DFT results

an O vacancy with 2 N in place of 2 O beside it near the interface of amorphous Al2O3 on amorphous InGaZnO4, 1.2 Å into the amorphous Al2O3 from interface 1 / r2SCAN meta-GGA (remark: one site in one model; a metastable level in HSE06; the glass itself may hold the carrier; the defect moves or rebonds away from this site; includes a wider rearrangement of the stack; an unsure charge correction; the same calculation in HSE06 missed its lab check) / transition level above valence band of amorphous InGaZnO4 (+3/+2): 0.83 eV
H_i point defect near the interface of a-SiO2 on a-InGaZnO4, 3.5 Å into the amorphous InGaZnO4 from interface 1, bonded to 1 O at charge +1, bonded to 1 Ga at charge -1 / HISS (remark: one site in one model; one charge is only metastable; the glass itself may hold the carrier; its depth differs with its charge; the same calculation in HSE06 missed its lab check) / transition level above valence band of amorphous InGaZnO4 (+1/-1): 4.24 eV